First-principles data

Formula; Space group; System; Functional; Remark; Result
amorphous mixed oxide of indium, gallium and zinc in the atomic proportions 2:3:1; -; "In atom (with a share of the trapped electrons; neighbours O at 2.09, 2.27, 2.30, 2.46 and 2.50 Å; nearest metal In at 2.85 Å; 2.3 Å from the defect) at an O vacancy (charge 0; the missing O was bonded to 3 In and 1 Ga; nearest metals In at 1.7 Å, In at 2.3 Å, Ga at 2.5 Å, Ga at 2.8 Å and In at 2.8 Å)"; r2SCAN meta-GGA; "such values missed their lab check, which had only other elements; a learned potential made the glass"; "¹¹⁵In nuclear quadrupole coupling constant (C_Q) -232 MHz; electric-field-gradient (EFG) asymmetry η 0.74"
clean (110)-oriented InAs surface; -; "reaction SiH4(g) → SiH3* + H* (dissociative adsorption; SiH3 goes to the As atom and H to the In atom) at two bonded surface atoms (bare In and bare As), 1.57 nm² simulation cell"; transition-state theory on RPBE//r2SCAN+rVV10; r2SCAN+rVV10 missed its lab check on barriers; "log₁₀ of the rate of crossing the barrier from the gas, per free site, in s⁻¹, at p = 1 Torr and T = 400 °C -8.9; log₁₀ of the rate of crossing the barrier from the gas, per free site, in s⁻¹, at p = 1 Torr and T = 550 °C -6.7; log₁₀ of the rate of crossing the barrier from the gas, per free site, in s⁻¹, at p = 1 Torr and T = 700 °C -5.2"
α-cristobalite SiO2(101) with 4.9 single silanols per nm²; -; band of the torsion of OH bonded to Si (one mode per cell) at the reacting site after the step O-HfCl(OH)2* + H2O → O-Hf(OH)3* + HCl (earlier: HfCl4 binds at O-H and loses Cl as HCl, then H2O replaces the grafted group's Cl with OH, releasing HCl (twice)), 1.6 nm² cell; r2SCAN+rVV10; "not checked against measurements; the product may have lower forms"; IR band intensity per simulation cell (electric field along the surface normal) 24 km/mol
an O vacancy in amorphous In-Nb oxide (In:Nb = 5:1); -; -; HSE06 (relaxed in HSE06); "a learned potential made the glass; not checked against measurements"; σ_sites of the minimum single-hop vacancy hopping barrier, q = +2 0.28 eV
O vacancy with added H near the amorphous ZrO2/amorphous Al2O3 interface; -; a-ZrO2 side of interface 1, d = 5.4 Å; HISS; "one site in one model; includes a wider rearrangement of the stack; its depth differs with its charge; not checked against measurements"; "binding energy with respect to atomic H (positive = exothermic binding), q = 0 → 0 2.93 eV; hydrogen binding energy (positive when bound, relative to the free atom) for E_F at the bottom of the conduction band of amorphous ZrO2 3.85 eV"
step Ru(acac)2(CO)2* → Ru(CH3C(O)CHC(CH2)O)(acac)(CO)2* + H* on an Ru(10-15) slab carrying 4.1 preadsorbed CH3 per nm²; -; 1.69 nm² cell, acac: acetylacetonate; harmonic transition-state theory on RPBE//rev-vdW-DF2; "may be too fast, as any rise to the separated fragments isn't counted; the reactant is unbound in this method, so this means little"; "log10 k_f(200 °C) in s⁻¹ -2.3; log10 k_f(300 °C) in s⁻¹ 0.2; log10 k_f(400 °C) in s⁻¹ 2.0"
atomic Cr on a single SnS2 sheet (1T polytype, isolated adatom); -; -; DFT (PBEsol); "the same calculation in r2SCAN+rVV10 missed its lab check on metal adatoms; a closer site of lower spin may have been missed; the program warned about an electronic state"; adatom binding energy relative to the free atom (negative = bound) -3.830 eV
MgSe4Zn3; P-43m, No. 215; interstitial Fe, alloy with ordered site occupancies; HSE06 hybrid DFT; "a lower state may be missing; this method missed its lab check on levels"; "zero-phonon line for electron capture in charge state +2 1.34 eV; relaxation energy E_rel (electron capture, initial charge +2) 0.36 eV; PL peak position for radiative electron capture by the +2 charge state 0.98 eV; emission FWHM at 300 K for electron capture in charge state +2 0.33 eV"
fluorinated monoclinic HfO2(-111) surface (18.3 F/nm²); -; "surface O atom (bonded to 3 Hf; 4.7 Å below the adsorbate-free surface's top heavy atom; one of 2 alike) beside intact adsorbed TaCl5, at a coverage of 0.76/nm²"; HSE06 ΔSCF on r2SCAN+rVV10 geometries; "its lab check passed, but had no case like this; the surface is metastable, as it has a lower form; partly dissociated, with a bond stretched by over 18%; a bond of the surface opens"; "BE(O 1s) relative to E_vac of the surface prior to adsorption (single-line experimental calibration) 537.50 eV; O 1s binding energy shift relative to the substrate peak -0.44 eV"
interstitial O near the interface of SiO2 on Si(111); -; 0.7 Å into the Si from interface 1, bonded to 2 Si at charge 0, bonded to 2 Si at charge -2; HSE06 hybrid DFT; "one site in one model; one charge is only metastable; its rebonding leaves an atom further out short of a bond; this method missed its lab check"; "trap energy E_T − E_V for the 0/-2 transition, with respect to the a-SiO2 valence band 5.96 eV; conduction band minimum of amorphous SiO2 minus the (0/-2) charge transition level 1.51 eV; (-1/-2) charge transition level above the Si VBM 1.34 eV; (-1/-2) charge transition level below the CBM of Si -0.22 eV; trap energy E_T − E_V for the -1/-2 transition, with respect to the a-SiO2 valence band 4.84 eV; conduction band minimum of amorphous SiO2 minus the (-1/-2) charge transition level 2.63 eV"
boron nitride; F-43m, No. 216; defect pair of interstitial H and a Mg dopant on a B site, charge +1, spin 1/2, about Cs symmetry, nucleus: N with 4 B at 1.55 to 1.57 Å, 2.36 Å from the atom with the most spin; HSE06 hybrid DFT; probably depends on the cell's size; "principal component of A(¹⁴N) with the smallest absolute value 0.04 MHz; principal component of A(¹⁴N) with the second-largest magnitude -0.05 MHz; largest-magnitude principal value of the ¹⁴N hyperfine tensor 11.6 MHz; part of the ¹⁴N hyperfine constant a_iso due to core-electron spin polarization -3.81 MHz"
tantalum disilicide; P6222, No. 180; V_Ta–S complex, 5 Si and 1 Ta around S, counting Ta vacancy formation relative to pure Ta, S supplied by H2S with loss of H2; r2SCAN+rVV10 on rescaled r2SCAN geometries; not checked against measurements; "energy of solution ΔE_sol (ZPE not included) 4.83 eV; solution energy E_sol with r²SCAN ZPE 4.75 eV"